Calculations on Ca$_{3}$Ga$_{2}$O$_{6}$ in I4/mmm (at 6 GPa) with r²SCAN+SOC yield a theoretical lowest direct band-gap energy E$_{dir}$ of 3.350 eV.

With DFT (PBEsol), we obtain for AgAlCl3Br in P1 a total (electronic + ionic) dielectric constant of 4.9.

Calculations on ordered Ge$_{0.5}$Si$_{0.5}$O$_{2}$ in Cmmm with r2SCAN meta-GGA (remark: without LO-TO splitting) yield a highest Γ-point phonon frequency of 906 cm-1.

With DFT (PBEsol), we obtain for AlNbO$_{4}$ in Cmmm (+1.5% uniaxial strain along [100]) a minimum optical phonon frequency ω$_{min}$ at the Γ point (imaginary modes negative) of 59.21 cm-1.

Calculations on Ag$_{2}$CuSbS$_{4}$ in I$\bar{4}$2m with DFT (PBEsol) yield a single-crystal elastic constant C33 of 91.59 GPa, a single-crystal elastic constant C44 of 25.89 GPa, a Hill-averaged Poisson ratio of 0.377, a polycrystalline longitudinal elastic wave velocity v$_{l}$ of 4.276 km/s, a S-wave velocity of the polycrystalline material of 1.903 km/s and a Θ$_{D}$ (elastic) of 229.3 K.

Calculations on CaAg$_{2}$Se$_{2}$ in P$\bar{3}$m1 with DFT (PBEsol) yield a bulk modulus B$_{0}$ of 61 GPa.

Calculations on V$_{4}$InGaC$_{2}$ in P$\bar{6}$m2 with HSE03 yield a theoretical band gap of 0.00 eV.

Calculations on NbPd2 in I4/mmm with optB86b-vdW yield a theoretical band gap of 0.00 eV.

Calculations on CaNiLiGa in R3m with HSE06 hybrid DFT yield a theoretical band gap of 0.00 eV.

Calculations on VSe$_{2}$ in R3m (at 1 GPa) with r²SCAN+D3(BJ) yield a volumetric strain of -2.473 %.

With DFT (PBEsol), we obtain for Sc$_{3}$Zr$_{2}$TiCo$_{6}$ in Cmmm a heat of formation of -0.36 eV/atom.

With PET-OMat-S (machine-learned potential), we obtain for CuAu-ordered CuInS$_{2}$ in P$\bar{4}$m2 a Hill shear modulus of 25.36 GPa, a Young's modulus (Voigt–Reuss–Hill average) of 67.35 GPa, a single-crystal elastic constant C11 of 111.5 GPa, a single-crystal elastic constant C12 of 32.30 GPa, a single-crystal elastic constant C13 of 54.27 GPa and a single-crystal elastic constant C33 of 83.12 GPa.